Computed values

- monoclinic ZnCdHg4S2Se4 (Cm, no. 8): LDA (remark: doubtful: it includes the strain energy of another functional's geometry) energy of mixing ΔE_mix (reference states: CdHg2SSe2 and ZnHg2SSe2, both in space group Cmc21) 2.341 meV/atom